Simulation summary

With r²SCAN on r²SCAN+rVV10 geometries, we obtain for an O atom (in C2H6HfO2; bonded to C and Hf; accepting an H bond from O; one of 2 alike) of the adsorbed product of the step O-H* + O-Hf(OMe)3* → (O)2Hf(OMe)2* + MeOH (earlier: Hf(OMe)4 monomer binds at O-H and loses OMe as MeOH) on SiO2 (amorphous, 4.1 surface OH per nm²) (coverage 0.69 × 10¹⁴ cm⁻²) (remark: one small patch, and a learned potential made the glass; the surface is metastable, as it has a lower form; the product may have lower forms) a Bader charge of O (ground state) of -1.24 e, a Bader charge of O (with the core hole, counting its charge) of -0.71 e and an adsorbate's gain of Bader electrons with the core hole (which overstates the charge transfer) of 0.19.